crystal, space group, system, functional, result
SrSnS2, Cm, -, HSE06 + spin-orbit coupling, intrinsic electrical conductivity divided by the relaxation time at 600 K 0.0017 ×10¹⁸ per Ω m s; intrinsic electrical conductivity divided by the relaxation time at 900 K 0.041 ×10¹⁸ per Ω m s
wurtzite cadmium(II) selenide, -, -, HSE06 + spin-orbit coupling, Seebeck coefficient Sa of the undoped material at 900 K -618 μV/K; intrinsic c-axis thermopower at 900 K -647 μV/K
Gd3CuGeS7, P63, at T = 300 K, r2SCAN, frequency below which phonons contribute 50% of κL in 100 nm grains 42 cm⁻¹; frequency below which phonons contribute 90% of κL in 100 nm grains 101 cm⁻¹
MgCd3Te4, Amm2, -, HSE06 + spin-orbit coupling, 900 K intrinsic carrier concentration 6.9e+14 cm^-3